DFT results

| Crystal | Space group | Case | Theory | Result |
|---|---|---|---|---|
| NbW2AlN4 | P3m1 | (11-20) slab, 7.5 Å film | r²SCAN | work function φ 3.63 eV |
| ordered AlAs0.5Sb0.5 | R-3m | substitutional Sn impurity at the Sb site (Sn(Sb)), 1 in 13 | AM05 | DOS within ~0.4 eV of EF 0.356 states/eV per atom |